With PBEsol+D3(BJ), we obtain for PbSnCs$_{2}$F$_{6}$ in P4/mmm (remark: doubtful: it includes the strain energy of another functional's geometry) a mixing energy relative to CsPbF$_{3}$ and CsSnF$_{3}$ in the Pm$\bar{3}$m structure of -0.002 meV/atom.